DFT results

compound	theory	shortest bond from adsorbate Ta to surface N [Å]	shortest bond from adsorbate Ta to surface Ta [Å]	shortest bond from adsorbate H to surface Ta [Å]	longest Ta-C bond length within the adsorbate [Å]	longest C-C bond length within the adsorbate [Å]	Ta-H bond length within the adsorbate [Å]
TaHCp adsorbed on N-terminated ε-TaN(10-11)	rev-vdW-DF2	2.10	2.83	1.95	2.42	1.43	1.90